First-principles data

| Compound | System | Method | Remark | Energetically favoured charge state with EF at the top of the Al₀.₂₅Ga₀.₇₅N valence band [e] | Charge state with the lowest formation energy for EF at the CBM of Al₀.₂₅Ga₀.₇₅N [e] |
|---|---|---|---|---|---|
| nitrogen dangling bond with two Ga neighbours and one Al neighbour plus an added F atom, near the interface of SiO₂ grown on the polar faces of Al₀.₂₅Ga₀.₇₅N | 1.1 Å inside Al₀.₂₅Ga₀.₇₅N from interface 2, SiO₂/Al₀.₂₅Ga₀.₇₅N on the (0001̄) N face | HSE06 hybrid DFT | one site in one model; shallow levels aren't counted; a lower structure may be missing; the passivant doesn't stay bonded at the defect; the defect moves or rebonds away from this site | 0.00 | -2 |
| interstitial O near the interface of Al2O3 on Al0.25Ga0.75N(0001) | 0.5 Å into the Al0.25Ga0.75N from interface 1, the Ga face, (0001), of Al0.25Ga0.75N against Al2O3, bonded to 1 Al + 3 Ga at charge +2, bonded to 1 Al + 2 Ga at charge -2 | HISS | one site in one model; shallow levels aren't counted; includes a wider rearrangement of the stack; the defect moves or rebonds away from this site; its depth differs with its charge | 2 | -2 |